{"formula": "α-cristobalite SiO2(101) with 4.9 single silanols per nm²", "case": "gain peak (mostly the symmetric C-H stretch of CH2 bonded to C and O) in the infrared difference spectrum (after less before, reacting groups only, field normal to the surface, 20 cm-1 line width) of the step O-H* + Hf(OEt)4 → O-Hf(OEt)3* + EtOH, 1.6 nm² cell", "xc": "r²SCAN+rVV10", "remark": "such values missed their lab check in r2SCAN+rVV10; the product may have lower forms", "harmonic normal-mode frequency [1/cm]": 2981}